Simulation summary

tetragonal rubidium tetrafluoroferrate(III) (RbFeF4) (space group P4/mmm), +1% biaxial strain parallel to (001) by DFT-r2SCAN → net magnetic moment 0.00 μB/atom
Mn4CAs2 (space group P-62m) by DFT-PBE → net magnetic moment 1.14 μB/atom
Li2IrWO6 (space group R-3) by DFT (LDA) → net magnetic moment 0.08 μB/atom
monoclinic Cu5Zn2O7 (space group C2/m) by WC → net magnetic moment 0.01 μB/atom